Simulation summary

When the gas-phase reaction TaF4(OH) → TaF4 + OH is calculated with PBE0-D3(BJ), the d_reactant(Ta-O), leaving ligand is 1.867 Å, the total WMBO to the leaving ligand is 1.06, the relaxed force constant of the bond that breaks is 411 N/m, the net charge on the dissociating ligand in the undissociated reactant from Bader analysis is -0.54 e and the D_e to unrelaxed fragments is 535 kJ/mol.
When the gas-phase reaction Ta(NEt)(OMe)3 → Ta(NEt)(OMe)2 + OMe is calculated with PBE0-D3(BJ), the d_reactant(Ta-O), leaving ligand is 1.895 Å, the total WMBO to the leaving ligand is 0.92, the relaxed force constant of the bond that breaks is 399 N/m, the net charge on the dissociating ligand in the undissociated reactant from Bader analysis is -0.62 e and the D_e to unrelaxed fragments is 491 kJ/mol.
When the gas-phase reaction Ta(OH)5 → Ta(OH)4 + OH is calculated with PBE0-D3(BJ), the d_reactant(Ta-O), leaving ligand is 1.938 Å, the total WMBO to the leaving ligand is 0.88, the relaxed force constant of the bond that breaks is 301 N/m, the net charge on the dissociating ligand in the undissociated reactant from Bader analysis is -0.63 e and the D_e to unrelaxed fragments is 517 kJ/mol.